Task: estimate the WC result for the (0 0 1) facet of orthorhombic CrB (4.4 Å thick) (remark: doubtful: it includes the strain energy of another functional's geometry).
Answer: surface energy 4.39 J/m²